Computed values

When wurtzite GaN with Er on 50% of the cation sites (stress-free, one quasi-random Ga24Er24N48 cell, uniform polarization reversal through the layered hexagonal structure) is calculated with r²SCAN (remark: not checked against measurements), the switching barrier E_b is 148.8 meV per formula unit, the relative energy of the reversed state (initial state = 0, dopants not redistributed) is 7.6 meV per formula unit and the P_s = ΔP/2 along the c axis is 90.2 μC/cm².